First-principles data

r2SCAN with semicore states run on amorphous In-Zn-O with In:Zn = 1:2, O atom (bonded to 2 In and 1 Zn at 1.95 to 2.13 Å), pristine, quenched model 4 (remark: such values missed their lab check; a learned potential made the glass) finished: quadrupole coupling C_Q of ¹⁷O = 3.02 MHz
ωB97M-V/SMD//B3LYP-D4 run on third intermediate in the aqueous cleavage of the Si-Si bond of SiF3-SiH2F (a cluster model of silicon) by HF2⁻, 3 further explicit waters, etchant at 1 mol/L, associative path; at this point: adduct finished: Si-Si Wiberg bond order (bond to the leaving group) = 0.78, intrinsic atomic orbital charge on the central Si = 1.71 e, intrinsic atomic orbital charge on the leaving Si = 0.67 e
r2SCAN+rVV10//rev-vdW-DF2 run on SiH3Cl* dissociation to SiH3* + Cl* on the (10-12) face of Si-terminated NbSi2 carrying 7.8 CH3O per nm², slab cell with a surface area of 1.53 nm² (remark: not checked against measurements; the surface itself rearranges; an adsorbed state may be short-lived; it may split as it lands; the layer rearranges into a higher form than its reference, and a lower one may exist) finished: reaction energy (each species adsorbed separately) = 0.37 eV
HSE06//r2SCAN+rVV10 run on H-terminated 4H-SiC(000-1) (one H per top C) with 6.1 H per nm² replaced by F, removal of one surface atom as CF4(g), 0.98 nm² slab cell (remark: not checked against measurements; a rebuilt layer, which a real surface needn't reach; an upper bound; on the hexagonally stacked one of this polytype's two terraces) finished: removal energy (at the easiest site found, with any ligands taken from the surface) = 14.09 eV
r2SCAN+rVV10 run on SOCl2 adsorbed at the bare (-111) face of monoclinic HfO2, molecularly adsorbed at 0.76 per nm² (remark: not checked against measurements; partly dissociated, with a bond stretched by over 18%; at best metastable, as a reacted form is lower in r2SCAN+rVV10) finished: adsorption energy (negative if bound) = -2.15 eV
r2SCAN+rVV10 run on GeS2 with an amorphous structure, reaction S-S + NH3 → S-NH2 + H-S of one molecule with one S-S bond, typical single bond, r = 2.06 Å, attacked S (1 S, 1 Ge), leaving S (1 S, 1 Ge, 94° to the bond) (remark: a learned potential made the glass; other bonds change too; includes a lasting rearrangement of the glass) finished: zero-point correction to the energy of the molecule beside the bond before it reacts (relative to the free gas and the empty glass) = 0.12 eV
PBEsol ΔSCF on r2SCAN+rVV10 geometries run on clean Ir(111) surface, surface Ir atom (bonded to H and 9 Ir; level with the adsorbate-free surface's top heavy atom; one of 3 alike) beside reacted SiH2(NMe2)2 (split into C4H12N2Si (on Ir) and 2 × H (on Ir)), 0.98 nm⁻² coverage (remark: its lab check passed, but had no case like this; other products may be lower) finished: core-level Ir 4f7/2 binding energy (from the Fermi level, calibrated to one measured line) = 60.37 eV, core-level Ir 4f7/2 binding-energy shift (relative to the substrate's own line) = -0.44 eV
r2SCAN meta-GGA run on rhombohedral LaAlO3, magnesium at the aluminum position adjacent to strontium at the lanthanum position (Mg_Al–Sr_La), in the q = 0 charge state (remark: such values missed their lab check) finished: initial-state O 1s binding-energy shift from the perfect crystal (one atom 3.2 Å from the defect's centre, the lower in value of 2 sorts there) = -0.47 eV, initial-state O 1s binding-energy shift from the perfect crystal (one atom 3.2 Å from the defect's centre, the higher in value of 2 sorts there) = -0.19 eV, initial-state O 1s binding-energy shift from the perfect crystal (one atom 3.3 Å from the defect's centre, the lower in value of 2 sorts there) = -0.32 eV, initial-state O 1s binding-energy shift from the perfect crystal (mean over 2 atoms 3.3 Å from the defect's centre, the higher in value of 2 sorts there) = -0.12 eV, initial-state O 1s binding-energy shift from the perfect crystal (one atom 3.4 Å from the defect's centre) = 3.27 eV, initial-state O 1s binding-energy shift from the perfect crystal (one atom 4.1 Å from the defect's centre) = -0.21 eV